Simulation summary

harmonic transition-state theory on RPBE//rev-vdW-DF2 run on reaction Rh(Cp)* + O* → Rh* + cyclo[CH(O)CHCHCHCH]* on Rh(111) (remark: the saddle is only one stage's, and another may be higher; DFT didn't follow the whole path) finished: base-10 logarithm of the per-site forward rate constant in s⁻¹ at 200 °C and unit coverages = -16.3, base-10 logarithm of the per-site forward rate constant in s⁻¹ at 300 °C and unit coverages = -11.4, base-10 logarithm of the per-site forward rate constant in s⁻¹ at 400 °C and unit coverages = -7.9, log₁₀(k_−1/s⁻¹), reverse step, per site with θ = 1 for each reacting adsorbate, T = 300 °C = 4.2
harmonic transition-state theory on optB88-vdW//rev-vdW-DF2 run on Al(CH3)2(a) + MoOCl3(a) → Al(CH3)2Cl(a) + MoOCl2(a) on a Mo(110) surface (remark: the same calculation in rev-vdW-DF2 missed its lab check on barriers; further bonds break past the saddle) finished: base-10 logarithm of the per-site forward rate constant in s⁻¹ at 200 °C and unit coverages = 11.2, base-10 logarithm of the per-site forward rate constant in s⁻¹ at 300 °C and unit coverages = 11.4, base-10 logarithm of the per-site forward rate constant in s⁻¹ at 400 °C and unit coverages = 11.5, log₁₀(k_−1/s⁻¹), reverse step, per site with θ = 1 for each reacting adsorbate, T = 300 °C = 12.1
harmonic transition-state theory on RPBE//rev-vdW-DF2 run on surface reaction cyclo[C(CH(CH2)(CH3))CHCC(CH3)(O)CHCH](a) → cyclo[C(CH(CH2)2)CHCC(CH3)(O)CHCH](a) + H(a) on the Ru(10-15) facet finished: log10 of the rate constant of the forward reaction in s⁻¹ at 200 °C = 1.6, log10 of the rate constant of the forward reaction in s⁻¹ at 300 °C = 3.5, log10 of the rate constant of the forward reaction in s⁻¹ at 400 °C = 4.8, log₁₀(k_−1/s⁻¹), reverse step, per site with θ = 1 for each reacting adsorbate, T = 300 °C = 6.2